First-principles data

With r2SCAN+rVV10, we obtain for a Ba atom occupying a Rb lattice site (Ba_Rb) (site 3 of 3) in Rb₃KZn₂Ge₂ [Pm] (substituted fraction x = 1/12) a substitution energy E_sub of -0.30 eV. With HISS, we obtain for a Ni atom occupying a Ta lattice site (Ni_Ta) in theta-tantalum nitride [P-6m2] (substituted fraction x = 1/18) a D(E) averaged from about 0.4 eV below to about 0.4 eV above EF of 0.088 states/eV per atom. Calculations on an IrSn₂(311) slab [Fm-3m] (9.6 Å thick layer) with WC (remark: doubtful: it includes the strain energy of another functional's geometry) yield a specific surface energy of 1.34 J/m^2. With DFT-r2SCAN, we obtain for FeIn₃ [P4₂/mnm] (remark: doubtful: two programs disagree under PBEsol) an imaginary refractive index (589 nm) of 1.958. Calculations on Ca₁₂SnSi₃O₄ [Pm] with DFT-r2SCAN (remark: doubtful: the gap is so narrow that the bands may be inverted) yield an electron band mass of 0.06 mₑ. Calculations on Rb₂NiAs₂ [Cmcm] with optB88-vdW yield a computed largest gap near EF of 0.231 eV and a computed E_LUMO − E_HOMO of 0.231 eV. Calculations on Zr₂InS₄ [P2/m] with DFT-PBEsol yield a D(E) averaged from about 0.4 eV below to about 0.4 eV above EF of 0.321 states/eV per atom. Calculations on a La₂AuCu(110) slab [Pmn2₁] (7.9 Å thick layer) with HSE12 yield a vacuum work function of 2.89 eV. With rev-vdW-DF2, we obtain for an I atom occupying a Se lattice site (I_Se) (site 3 of 4) in 6R-tantalum diselenide (substituted fraction x = 1/16) a D(E) averaged from about 0.4 eV below to about 0.4 eV above EF of 0.463 states/eV per atom. Calculations on the (10-11) surface of Pd2AgSn4 [R-3m] (11.2 Å film) with DFT-PBEsol yield a D(E) averaged from about 0.2 eV below to about 0.2 eV above EF of 0.345 states/eV per atom. With DFT-r2SCAN, we obtain for an Y₃PdZn₃Si₂(10-10) slab [P-62m] (11.7 Å thick layer) an avg. NN distance rNN of 2.685 Å, a film thickness (nucleus to nucleus) of 10.71 Å and a shortest nearest-neighbor distance of 2.587 Å. With BEEF-vdW, we obtain for a neutral Cr-on-Zn antisite (Cr_Zn) in CrCo₂Zn₂ [I4/mmm] (25-atom simulation cell, with respect to the elemental phases) (remark: doubtful: it includes the strain energy of another functional's geometry) a formation energy of 0.91 eV. Calculations on IrIn [C2/m] with DFT-HSE06 (remark: doubtful: it includes the strain energy of another functional's geometry) yield a formation energy of -0.16 eV atom⁻¹. Calculations on Sb substituting for Te in RbScTe2 [R-3m] (1 in 14) with MACE-MPA-0 (machine-learned potential) yield a substitution energy E_sub of 1.67 eV. Calculations on Se substituting for Te (site 1 of 2) in Y8GeAs3Te4 [R-3m] (1 in 8) with PET-OMat-S (machine-learned potential) yield a substitution energy E_sub of -0.63 eV. With DFT-r2SCAN, we obtain for a neutral vacant H site (Va_H) (12-fold site) in Ca₄Mg₃H₁₄ [P-62m] (63 atoms per supercell) a net spin magnetic moment per cell of 0.999 μB and a highest spin moment of any atom of 0.059 μB. Calculations on a neutral vacant Ga site (Va_Ga) (site 2 of 4) in Ga₄AlAsSb₄ [Cm] (30-atom simulation cell, with respect to the elemental phases) with PET-OMAD-S (machine-learned potential) yield a formation energy of 2.18 eV. Calculations on a neutral vacant Ir site (Va_Ir) in IrNi₃Si₂ [Pmc2₁] (24 atoms per supercell) with r2SCAN+SOC yield a D(E) averaged from about 0.4 eV below to about 0.4 eV above EF of 0.307 states/eV per atom. Calculations on a neutral Pt-on-Co antisite (Pt_Co) in CoPt₂Ni₂ [I4mm] (25-atom simulation cell, with respect to the elemental phases) with DFT-r2SCAN yield a formation energy of -0.24 eV. Calculations on a Ra₂Sn(111) slab [Fm-3m] (4.9 Å thick layer) with DFT-PBEsol yield a specific surface energy of 0.30 J/m^2. Calculations on Mo substituting for Cr in La2CrAl3 [P63/mmc] (1 in 6) with PBEsol+DMFT yield a largest paramagnetic-state d-shell local moment at long times of 4.059 μB and a largest instantaneous d-shell moment m_inst of 4.194 μB. With PET-OMat-S (machine-learned potential), we obtain for Bi substituting for Zr in ZrTi2N3 [P-3m1] (1 in 8) a substitution energy E_sub of 7.47 eV. Calculations on a neutral vacant Nb site (Va_Nb) in NbWTe₄ [P-3m1] (48-atom simulation cell, with respect to the elemental phases) with mBEEF (remark: doubtful: it includes the strain energy of another functional's geometry) yield a formation energy of 2.60 eV. Calculations on a Ta₂WMo₂(010) slab [Fmm2] (9.1 Å thick layer) with optB88-vdW yield a computed energy band gap of 0.00 eV.